## GeH(GeH3)⁺ + H + 2e⁻ channel in electron ionization of gaseous GeH2(GeH3)
ωB97M-V//ωB97X-D3(BJ) results
remark: not checked against measurements
thermodynamic threshold energy at 0 K: 10.58 eV

## H3PO4-promoted Si–N hydrolysis of the silicon nitride model cluster Si(NHSiH3)3-NH2 in water, 3 further explicit waters, etchant at 1 mol/L, associative path
ωB97M-V/SMD//B3LYP-D4 results
remark: this method missed its lab check
electronic energy of the third intermediate (an adduct) with respect to the isolated reactants: -96.7 kJ/mol
electronic energy of the fourth transition state relative to the separated reactants (2 H transfers): -77.8 kJ/mol
relative electronic energy of intermediate 4 (adduct, separated reactants = 0): -92.3 kJ/mol
electronic energy of TS5 (Si–O bond cleavage) relative to the separated reactants: -58.7 kJ/mol
ΔE_el(INT5, adduct) vs. separated reactants: -99.9 kJ/mol
electronic energy of the sixth transition state relative to the separated reactants (Si-N breaks): -75.8 kJ/mol